Q: What does DD-PBE0 on HSE06 geometries give for a substitutional zinc dopant paired with a substitutional selenium dopant in diamond cubic elemental silicon (charge +1, spin 1/2, about Cs symmetry, nucleus: Se with 3 Si at 2.44 to 2.45 Å and 1 Zn at 2.62 Å, part of the defect, 3.99 Å from the atom with the most spin) (remark: probably depends on the cell's size; the isotropic part lacks core polarization)?
A: The Fermi contact hyperfine parameter a of ⁷⁷Se is -9.93 MHz and the ⁷⁷Se dipolar hyperfine constant T (A∥ = A<sub>iso</sub> + 2T) is 3.02 MHz.